Computed values

| Crystal | Space group | Case | Method | Remark | Result |
|---|---|---|---|---|---|
| H substituting for S in free-standing monolayer GaS | - | - | HSE | such values missed their lab check | (+/0) CTL above the VBM 1.64 eV; (+/0) CTL below the CBM 1.60 eV; Fermi-level position of the +1/0 charge-state transition, with the vacuum level as zero -5.13 eV; (0/-) CTL above the VBM 1.95 eV; (0/-) CTL below the CBM 1.29 eV; Fermi-level position of the 0/-1 charge-state transition, with the vacuum level as zero -4.83 eV |
| GeSi3 | P-4m2 | Co on Ge's site, an ordered alloy | G₀W₀@r2SCAN + r2SCAN relaxation energies | less sure for a partly filled d or f shell; not converged with the cell's size; not checked against measurements | (+/0) CTL above the VBM 0.30 eV |